First-principles data

## CMo<sub>2</sub>PrSi<sub>2</sub> (P4/mmm, No. 123), (001)-plane biaxial strain: -2.25%, cell clamped out of plane
r2SCAN results
reflectivity R(λ = 589 nm): 52.65 %
refractive index n (λ = 589 nm): 3.204
k (589 nm): 3.064
refractive index n (λ = 193 nm): 1.994
k (193 nm): 2.436